crystal & symmetry & case & functional & lattice thermal conductivity κ$_L$ [W/(m K)] & isotopically pure lattice thermal conductivity [W/(m K)] & κ$_{ph}$ with boundary scattering for 100 nm grains [W/(m K)] & thermal diffusivity α (lattice only) [mm²/s] & heat capacity at constant volume (C$_v$) [MJ/(m³ K)] & heat-capacity-weighted anharmonic linewidth (% of frequency) & observed \\
\hline
GaP & No. 136 & at 300 K & r2SCAN & 54 & 56 & 14 & 31 & 1.70 & 0.69 & GaP (F-43m): thermal conductivity 75.2 W/(m K) (300 K) \\